When the (11-20) BaZn2Al surface (R3m) (4.3 Å film) is calculated with GGA-PBEsol, the specific surface energy is 0.8 J/m2.
We ran GGA-PBEsol on the (11-20) Au4In3Sb3 surface (P3m1) (9.1 Å film) and found that its specific surface energy is 0.6 J/m2.